First-principles data

Task: estimate the rev-vdW-DF2 result for an adlayer of atomic Si on Si-terminated tetragonal WSi2(112) (1.24 nm² cell) (remark: the surface itself rearranges).
Answer: work function at an adsorbate density of 7.2 nm⁻² 4.67 eV, Δq_Bader per adsorbate (mean, negative for electron gain) at 7.2 nm⁻² 0.01 e, work function at an adsorbate density of 14.5 nm⁻² 4.77 eV, Δq_Bader per adsorbate (mean, negative for electron gain) at 14.5 nm⁻² 0.02 e, work function at an adsorbate density of 16.9 nm⁻² 4.44 eV and Δq_Bader per adsorbate (mean, negative for electron gain) at 16.9 nm⁻² 0.00 e

Task: estimate the rev-vdW-DF2 result for CHF₃/NH-terminated TiN(111), NH filling the next N layer (adsorbed without dissociation, 1.08/nm²) (remark: not checked against measurements; an idealized termination).
Answer: ΔE_ads (negative means binding) -0.25 eV

Q: What does RPBE//rev-vdW-DF2 give for Al/Ni-terminated NiAl(110) with adsorbed AlHCl₂ (remark: the same calculation in rev-vdW-DF2 missed its lab check on binding energies)?
A: The harmonic Gibbs free energy of adsorption at 10 Pa and 200 °C is 0.10 eV, the harmonic Gibbs free energy of adsorption at 10 Pa and 300 °C is 0.35 eV and the harmonic Gibbs free energy of adsorption at 10 Pa and 400 °C is 0.60 eV.

Q: What does ωB97M-V/SMD//B3LYP-D4 give for the intermediate in the aqueous cleavage of the Zn-O bond of Zn(OH)(H2O)2-OZn(OH)(H2O)2 (a cluster model of an oxide of In, Ga, Zn or Sn, such as IGZO or ITO) by HF2⁻ with NH4⁺ (3 further explicit waters, etchant at 1 mol/L, its parts already together, a path on which the metal first binds the new group; at this point: with the bond whole and a new group other than water on the metal)?
A: The Zn–O(leaving group) Wiberg bond index is 0.19, the net atomic charge of the zinc centre from intrinsic atomic orbitals is 1.55 e, the net atomic charge of the leaving O from IAO population analysis is -1.19 e and the bond order (Wiberg) of the new Zn–F linkage is 0.14.

Q: What does ωB97M-V//ωB97X-D3(BJ) give for the gas-phase dissociation MoCl(OEt)⁻ → MoCl + OEt⁻ (remark: not checked against measurements)?
A: The dissociation energy (T = 0 K) is 3.37 eV.

Q: What does DFT-r2SCAN give for LiTaO3 [R3c] (LiNbO3-type structure, in tension along [2-1-13], other stresses relaxed)?
A: The deformation energy ΔE at 1% strain in tension is 0.8 meV atom⁻¹, the deformation energy ΔE at 2.5% strain in tension is 4.7 meV atom⁻¹, the deformation energy ΔE at 5% strain in tension is 17.9 meV atom⁻¹, the deformation energy ΔE at 7.5% strain in tension is 37.0 meV atom⁻¹, the deformation energy ΔE at 8.8% strain in tension is 47.6 meV atom⁻¹ and the deformation energy ΔE at 10% strain in tension is 58.3 meV atom⁻¹.

Task: estimate the r2SCAN ΔSCF on HSE06+D3(BJ) geometries result for an O atom (bonded to 1 H at 1.01 Å and 3 Hf at 2.23 to 2.28 Å; bonded to the added H; 3.7 Å into the amorphous HfO2 from the interface) at interstitial H (charge +1; 3.7 Å into the amorphous HfO2 from the interface) in a stack of amorphous HfO2 on monolayer MoS2 (remark: atoms' shifts narrowly missed their lab check; one small model of the interface).
Answer: O 1s binding energy shift with respect to the same atom without the defect 1.76 eV

Task: estimate the HSE06 on r2SCAN+rVV10 geometries result for AlN in the NaCl (B1) structure containing 8.33% chromium on the metal sites (stress-free, Al₄₄Cr₄N₄₈ SQS supercell, one configuration) (remark: the same calculation in r2SCAN+rVV10 missed its lab check; an electronic state is unsure).
Answer: total energy relative to the wurtzite structure 136.4 meV per formula unit

Task: estimate the rev-vdW-DF2 result for substitutional Ni at a site 4.2 Å below the Ru(0001) surface (remark: this method missed its lab check on pure metals).
Answer: substitution energy E_sub (Ni from FM bulk Ni, Ru to bulk Ru) 0.33 eV

Q: What does scalar-relativistic ωB97M-V give for an isolated system of one neutral molybdenum atom and one neutral indium atom (lowest-energy state found, with respect to the isolated atoms) (remark: not checked against measurements)?
A: The interaction energy at a separation of 0.8 Å is 586.2 eV, the interaction energy at a separation of 0.9 Å is 357.7 eV, the interaction energy at a separation of 1 Å is 227.8 eV, the interaction energy at a separation of 1.1 Å is 149.8 eV, the interaction energy at a separation of 1.2 Å is 100.4 eV and the interaction energy at a separation of 1.3 Å is 67.99 eV.

Task: estimate the ωB97M-V//ωB97X-D3(BJ) result for gaseous GeCpMe3 (name: (cyclopentadienyl)trimethylgermane) (remark: the ion is at best metastable).
Answer: weight of C-centered 2p orbitals in the fragmented anion's excess-electron orbital 62 %, weight of Ge-centered 4p orbitals in the fragmented anion's excess-electron orbital 20 %, weight of Ge-centered 4s orbitals in the fragmented anion's excess-electron orbital 10 % and RMS orbital radius r_rms of the additional electron in the fragmented negative ion 2.5 Å

Task: estimate the DFT (LDA) result for In-doped wurtzite AlN with In on 8.33% of cation sites ((0001) epitaxial film, -2% biaxial strain, alloy modeled by one Al₄₄In₄N₄₈ SQS) (remark: not checked against measurements).
Answer: a lattice parameter 3.059 Å and c 5.068 Å

Q: What does ωB97M-V//ωB97X-D3(BJ) give for the gas-phase dissociation B(vinyl)⁺ → B + C2H3⁺ (remark: not checked against measurements)?
A: The dissociation energy (T = 0 K) is 4.26 eV.

Q: What does DFT-r2SCAN give for wurtzite Al0.67Sc0.33N with Y on 16.7% of the cation sites ((0001) film at +1% biaxial strain, one quasi-random Al24Sc16Y8N48 cell) (remark: not checked against measurements)?
A: The basal-plane static dielectric constant at fixed strain is 10.85 and the ε∥(0) for E ∥ c at fixed strain is 16.85.

Task: estimate the rev-vdW-DF2 result for an antiparallel bilayer of ZrSe2 on GaSe midway between AbbA BaC and AbbA CbA stacking (atomic planes listed from the bottom, A/B/C for anions, layers strained to share one in-plane unit cell) (remark: not checked against measurements).
Answer: electrostatic potential difference (vacuum above minus vacuum below) -90.5 mV

Task: estimate the r2SCAN+rVV10 result for a gain peak (mostly the N-C stretch of CH2 bonded to C and N) in the infrared difference spectrum (after less before, reacting groups only, field normal to the surface, 20 cm-1 line width) of the step N-H* + Hf(NEtMe)4 → N-Hf(NEtMe)3* + HNEtMe on α-cristobalite SiO₂(101) at a coverage of 4.9 NH₂ nm⁻² (simulation cell of 1.6 nm²) (remark: not checked against measurements; one of several forms of this termination; the product may have lower forms).
Answer: ΔIIR gained per cell (equal-height single line) 37 km/mol

Q: What does r2SCAN+rVV10 give for O-deficient La-doped monoclinic Hf₀.₅Zr₀.₅O₂ (P21/c), 6.25% of cations replaced by La, 1.56% of O sites vacant to balance the dopant and 3.12% more vacant and uncompensated (stress-free, Hf₁₅Zr₁₅La₂O₆₁ SQS supercell, one configuration)?
A: The effective coordination number of oxygen is 3.3 and the mean bond distance of O to its bonded neighbours is 2.137 Å.

Q: What does r2SCAN molecular dynamics give for the recoil ejection of Si from the surface of clean Si₀.₅Ge₀.₅(100)-p(2×2) surface with buckled dimers (kick 25° from the outward normal at a random open azimuth to the Si atom, which has 3 Si-Ge bonds to the surface and lies 0.88 Å below the highest atom, 1.22 nm² cell at 0 K) (remark: not checked against measurements)?
A: The estimated outward kinetic energy of the ejected Si atom after a recoil of 6.818 eV is 0.23 eV and the estimated outward kinetic energy of the ejected Si atom after a recoil of 9.511 eV is 2.62 eV.

Task: estimate the ωB97M-V//ωB97X-D3(BJ) result for gaseous TaH2F3 (name: trifluorodihydridotantalum).
Answer: E(cation, rearranged minimum) − E(cation, neutral geometry) -2.94 eV and energy change on structural relaxation of the anion after vertical electron attachment -0.81 eV

Task: estimate the harmonic transition-state theory on RPBE//rev-vdW-DF2 result for the reaction of adsorbed NH₃ with adsorbed Cl to form adsorbed NH₂ and adsorbed HCl on the Si-terminated (101̄2) facet of NbSi₂.
Answer: log₁₀(k1/s⁻¹), forward step, per site with θ = 1 for each adsorbed reactant, T = 200 °C 1.3, log₁₀(k1/s⁻¹), forward step, per site with θ = 1 for each adsorbed reactant, T = 300 °C 3.4, log₁₀(k1/s⁻¹), forward step, per site with θ = 1 for each adsorbed reactant, T = 400 °C 4.9 and log10 of the reverse rate coefficient in s⁻¹ per surface site at 300 °C, for unit coverages of the reacting species 7.5

Q: What does r2SCAN-D4//ωB97X-D3(BJ) give for the gas-phase dissociation SiH2Et2 → SiH2Et + C2H5 (remark: not checked against measurements)?
A: The bond strength (BDE, 0 K) is 3.29 eV.

Q: What does DFT-r2SCAN give for tetragonal (P42/nmc) HfO2 with Y on 6.25% of the cation sites and compensating vacancies on 1.56% of the O sites, with the dopants filling adjacent cation planes in turn, normal to the polar phase's c axis (stress-free, Hf30Y2O63 cell) (remark: not checked against measurements; the tetragonal cell is distorted, and is tetragonal only on average)?
A: The calculated electronic band gap (counting any defect levels) is 4.89 eV.

Task: estimate the LAK on r2SCAN geometries result for an O atom (bonded to 2 In and 2 Zn; 2.94 Å from the defect) at interstitial H (charge -1; as H on metal; nearest metals Ga at 1.6 Å, Zn at 1.9 Å, Zn at 2.3 Å, In at 3.0 Å and Zn at 3.2 Å) in amorphous In-Ga-Zn-O (In:Ga:Zn = 1:1:2) (remark: such values missed their lab check; a learned potential made the glass; usually not the lowest form at this charge; includes a lasting rearrangement of the glass).
Answer: NQCC C_Q for ¹⁷O -1.83 MHz

Task: estimate the DFT-r2SCAN result for a Ge dangling bond (backed by three Ge) near the interface of GeO2 on Ge(001) (0.8 Å into the Ge from interface 1, Fermi level at the VBM of Ge, against H2 molecules) (remark: one site in one model; not checked against measurements).
Answer: defect formation energy at charge 0, measured from the H-passivated configuration of the site 0.71 eV and defect formation energy at charge -1, measured from the H-passivated configuration of the site 0.57 eV

Q: What does r2SCAN+rVV10 give for the reaction Nb-O + H2O → Nb-OH + H-O of one molecule with one Nb-O bond in glassy Nb₂O₅ (single 1.88 Å bond picked for low TS energy, attacked Nb 5-fold coordinated by O, leaving O 2-fold coordinated by Nb, bond angle at that O 99°) (remark: this method missed its lab check on reaction energies; a learned potential made the glass; other bonds change too; the search is unsure in glasses with a metal; the molecule splits at another bond first; the attacked bond doesn't fully break)?
A: The energy of the product minus that of the free molecule plus the empty glass is -1.40 eV.

Q: What does harmonic transition-state theory on rev-vdW-DF2 give for SiH₃* → SiH₂* + H* on the Si-terminated Mo₃Si(110) surface (remark: this method missed its lab check on barriers)?
A: The log10(k1/s⁻¹), forward step, T = 200 °C is 11.9, the log10(k1/s⁻¹), forward step, T = 300 °C is 12.1 and the log10(k1/s⁻¹), forward step, T = 400 °C is 12.3.

Task: estimate the PBE0-D3(BJ)/SMD//B3LYP-D4 with 12 explicit outer waters result for the reaction [Sr(H₂O)₉]²⁺ + C₅H₇O₂⁻ ⇌ [Sr(C₅H₇O₂)(H₂O)₆]⁺ + 3 H₂O in aqueous solution (ligand, in any protonation state: acetylacetonate) (remark: the same calculation in ωB97M-V/SMD missed its lab check; the method's mean absolute error on like measurements is 2.2 log units).
Answer: log K for binding at 25 °C 6.6

Task: estimate the HISS result for a vacant O site near the interface of orthorhombic-phase HfO₂(100) on amorphous SiO₂ (0.7 Å into the orthorhombic HfO2 from interface 1, total charge 0, reaction: among the atoms of the O vacancy + H2, a step that breaks O-Si and forms Hf-O and Hf-H) (remark: one path at one site in one model; a more direct path may be much lower; the start was held apart, and is no minimum; a doubtful saddle; no saddle lies above both ends; not checked against measurements).
Answer: forward activation energy 0.00 eV

Task: estimate the rev-vdW-DF2 result for SiH₂F* → SiH₂* + F* on the Si-terminated TaSi₂(101̄2) surface (remark: the surface itself rearranges).
Answer: F-Si separation at the saddle point for the dissociating bond 1.79 Å, ν‡ (magnitude of the imaginary frequency, fixed slab) 52 cm^-1, Q_ads^TS (Bader, net) -0.71 e and ZPE(TS) − ZPE(reactant state) -0.02 eV

Task: estimate the LAK on r2SCAN geometries result for an O atom (bonded to 2 In and 2 Zn; 3.41 Å from the defect) at an O vacancy (charge +2; the missing O was bonded to 4 In; nearest metals In at 2.1 Å, In at 2.2 Å, In at 2.4 Å, In at 2.8 Å and Zn at 3.0 Å) in a-In-Zn-O (cation ratio In:Zn = 1:2) (remark: such values missed their lab check; a learned potential made the glass; includes a lasting rearrangement of the glass).
Answer: NQCC C_Q for ¹⁷O 2.19 MHz

Task: estimate the r2SCAN+rVV10//rev-vdW-DF2 result for the reaction Mo(OH)* → MoO* + H* on Si-terminated tetragonal MoSi2(112) (remark: the same calculation in rev-vdW-DF2 missed its lab check).
Answer: forward activation barrier from the adsorbed reactant 1.44 eV

Task: estimate the r2SCAN+rVV10 result for a single Ir adatom at an A-type step on Ir(111) with Zn in every other edge site (remark: this method missed its lab check on barriers; the adatom is metastable, as it's lower once it enters or rearranges the surface; the added element's arrangement is assumed).
Answer: hopping activation energy on the upper side of the step, on the terrace 0.444 eV, barrier to adatom hopping along the ascending step edge, on the lower terrace side 1.410 eV, interlayer hopping barrier Ea, upper step edge → lower terrace 1.090 eV, step-edge (Ehrlich–Schwoebel) barrier for interlayer hopping, descent saddle minus terrace saddle 0.469 eV, step-descent barrier by exchange, from the upper step edge 0.066 eV and Ehrlich–Schwöbel barrier via atomic exchange (saddle-point energy at the step minus that on the terrace) -0.555 eV